Simulation summary

Within rev-vdW-DF2, PtCrS4 (P2/m) is found to have a formation energy of -0.54 eV per atom. ordered GeS1.5Se0.5 (P3m1) was studied in PBE+D3(BJ), where its formation energy equals -0.28 eV per atom. Within DFT (LDA), Zr2PbCaO6 (Pmm2) (remark: doubtful: it includes the strain energy of another functional's geometry) is found to have a formation energy of -3.17 eV per atom. LiCaSb (P4/nmm) was studied in PET-OMat-S+D3(BJ) (machine-learned potential), where its formation energy equals -0.98 eV per atom. NbTaO5 (Pm) was studied in SevenNet-0 (machine-learned potential), where its formation energy equals -2.72 eV per atom. HfFe2BaO6 (R3) was studied in DFT-PBE (remark: doubtful: it includes the strain energy of another functional's geometry), where its formation energy equals -2.18 eV per atom. Within MACE-MPA-0 (machine-learned potential), gadolinium orthoniobate (I41/amd) is found to have a formation energy of -3.18 eV per atom. Mn5Ni2Li5O12 (C2) was studied in PBE+U, where its formation energy equals -1.99 eV per atom. Within DFT (r2SCAN), HfTeSe (P3m1) (remark: doubtful: it includes the strain energy of another functional's geometry) is found to have a formation energy of -1.24 eV per atom. MgZnO2 (P-6m2) was studied in DFT-PBE, where its formation energy equals -2.03 eV per atom. Within TPSS, Sn2K (Fd-3m) (remark: doubtful) is found to have a formation energy of -0.20 eV per atom. GePdNi2Si4 (Pm) was studied in r²SCAN+rVV10 (remark: doubtful: it includes the strain energy of another functional's geometry), where its formation energy equals -0.14 eV per atom. Re2VKO8 (P-3m1) was studied in PBE+U, where its formation energy equals -2.17 eV per atom. Within DFT-PBE, MnK6Cl8 (Fm-3m) is found to have a formation energy of -1.83 eV per atom. Within DFT (LDA), ScSb3SeTe5 (Pm) is found to have a formation energy of -0.43 eV per atom. Within DFT-PBEsol, a two-dimensional structure of Ga3SbTe6 is found to have a formation energy of -0.15 eV per atom. AlIn2PSb2 (P3m1) was studied in rSCAN (remark: doubtful: it includes the strain energy of another functional's geometry), where its formation energy equals -0.28 eV per atom. ordered In1.5Al0.5O3 (R-3) (R3 order with 12% unlike pairs) was studied in DFT-PBE, where its formation energy equals -1.86 eV per atom. Within DFT-PBE, ScBiO2Se (I4mm) is found to have a formation energy of -1.89 eV per atom. PbZrSrBaO6 (Pmmm) was studied in DFT-PBE (remark: doubtful: it includes the strain energy of another functional's geometry), where its formation energy equals -2.43 eV per atom. Within PET-OMat-S (machine-learned potential), Sn2Co2CuAg3 (Amm2) is found to have a formation energy of 0.19 eV per atom. Within DFT-PBEsol, ordered Hf0.5Zr0.5SnO4 (I-4) is found to have a formation energy of -2.63 eV per atom. Within DFT-PBE, Mo3W4N7 (P-6m2) (P-6m2 order with 14% unlike pairs) (remark: doubtful: it includes the strain energy of another functional's geometry) is found to have a formation energy of -0.20 eV per atom. Ti3SrBa2O9 (P4mm) was studied in DFT-PBE, where its formation energy equals -3.12 eV per atom. Within DFT-PBEsol, Sn3Ge2Pb (Imm2) is found to have a formation energy of 0.10 eV per atom. Within DFT-PBEsol, Pd2NiFe9 (P4/mmm) is found to have a formation energy of 0.08 eV per atom. Within DFT (LDA), Ta4AlTe4Se4 (F-43m) (remark: doubtful: it includes the strain energy of another functional's geometry) is found to have a formation energy of -0.54 eV per atom. Cr2ZnNa2O6 (Fdd2) was studied in PBE+U, where its formation energy equals -1.94 eV per atom. In the lab, WO3 (yellow, P21/c) shows a formation enthalpy of -200.8 kcal/mol, or -2.177 eV/atom (298 K). WO3 (P-421m) was studied in DFT (r2SCAN), where its formation energy equals -2.31 eV per atom. NbAg3O4 (C2/c) was studied in DFT-PBE, where its formation energy equals -1.21 eV per atom. AlAgPtNi (F-43m) was studied in DFT (r2SCAN), where its formation energy equals -0.32 eV per atom. Within optB88-vdW, WSSe (P-3m1) (P-3m1 order with 15% unlike pairs) (remark: doubtful: it includes the strain energy of another functional's geometry) is found to have a formation energy of -0.76 eV per atom.